DFT results

r²SCAN run on tetragonal ZrAg2Si2 (114) surface (space group I4/mmm, tetragonal) finished: surface energy = 0.93 J/m²
r2SCAN+rVV10 run on orthorhombic ThOsB4 (221) surface (space group Cmmm, orthorhombic) finished: surface energy = 2.32 J/m²
r2SCAN+rVV10 run on EuGe2-type CaSi2 (space group P-3m1), (01-12) surface finished: surface energy = 1.02 J/m²
r2SCAN+rVV10 run on Ca2Ni3O8 (space group C2/m), (310) surface, no spin finished: surface energy = 1.69 J/m²
r2SCAN+rVV10 run on TlGe3SbTe5 (space group Cm), (001) surface finished: surface energy = 0.29 J/m²
r²SCAN run on PbLa3I3 (space group I4132), (210) surface finished: surface energy = 0.45 J/m²
r²SCAN run on B20 NiSi (110) surface (space group P2_13, cubic), spin-unpolarized finished: surface energy = 1.03 J/m²
r²SCAN run on tetragonal Zr2Zn (001) surface (space group I4/mmm, tetragonal) finished: surface energy = 1.61 J/m²
r²SCAN run on Heusler MgNi2In (221) surface (space group Fm-3m, cubic), spin-unpolarized finished: surface energy = 1.44 J/m²
r²SCAN run on B2 LuRh (221) surface finished: surface energy = 1.78 J/m²
r²SCAN run on monoclinic Ti2VC2 (20-1) surface (space group C2/m, monoclinic) finished: surface energy = 2.13 J/m²
r²SCAN run on cubic Pd2ZrIn (211) surface (space group Fm-3m, cubic) finished: surface energy = 1.62 J/m²
r²SCAN run on orthorhombic DyNiSn (101) surface (space group Pnma, orthorhombic), spin-unpolarized finished: surface energy = 1.14 J/m²
r2SCAN+rVV10 run on Sc3SnC (space group Pm-3m), (100) surface finished: surface energy = 1.54 J/m²
r²SCAN run on Y3Sc2Ga3O12 garnet (100) surface (remark: may be polar) finished: surface energy = 2.10 J/m²
r2SCAN+rVV10 run on orthorhombic ordered Hg0.75Cd0.25Se (120) surface (space group Pmn2_1, orthorhombic) finished: surface energy = 0.30 J/m²
r²SCAN run on HfTa3N6 (space group P21/m), (30-1) surface finished: surface energy = 1.09 J/m²
r²SCAN run on cubic TiPtZn2 (100) surface (space group Fm-3m, cubic) finished: surface energy = 1.36 J/m²
r²SCAN run on tetragonal Tb2Pd5Ge2 (102) surface (space group P4/mmm, tetragonal) finished: surface energy = 1.32 J/m²
r²SCAN run on monoclinic Y3SnSe2 (10-1) surface (space group C2/m, monoclinic) finished: surface energy = 0.58 J/m²
r²SCAN run on rhombohedral Ca2Pt3O8 (0001) surface (space group R-3m, rhombohedral) finished: surface energy = 0.95 J/m²
r²SCAN run on monoclinic SrGeSe2 (001) surface (space group P2_1/c, monoclinic) finished: surface energy = 0.40 J/m²
r²SCAN run on tetragonal Pt7SnSi2 (118) surface (space group I4/mmm, tetragonal) finished: surface energy = 1.60 J/m²
r²SCAN run on Ag16Cu8PtO4(PO4)7 (space group P1), (100) surface (remark: perhaps lowered by a distortion) finished: surface energy = 0.44 J/m²
r²SCAN run on CsCl-type TmCd (space group Pm-3m), (100) surface finished: surface energy = 1.32 J/m²
r²SCAN run on orthorhombic Y2Si (100) surface (space group Pnma, orthorhombic) finished: surface energy = 1.07 J/m²
r2SCAN+U+rVV10 run on monoclinic Ni5O6 (10-1) surface (space group C2/m, monoclinic) finished: surface energy = 1.14 J/m²
r2SCAN+rVV10 run on monoclinic Zr5N2 (71-1) surface (space group C2/c, monoclinic) finished: surface energy = 2.29 J/m²
r2SCAN+rVV10 run on monoclinic Tb5SiSe5 (001) surface (space group C2/m, monoclinic) finished: surface energy = 0.90 J/m²
r2SCAN+rVV10 run on trigonal La2GdO3 (10-12) surface (space group P-3m1, trigonal) finished: surface energy = 1.09 J/m²
r²SCAN run on cubic ZnTa2N4 (111) surface (space group Fd-3m, cubic) finished: surface energy = 1.74 J/m²
PBEsol run on tetragonal Ta3B2 (310) surface (space group P4/mbm, tetragonal) finished: surface energy = 3.81 J/m²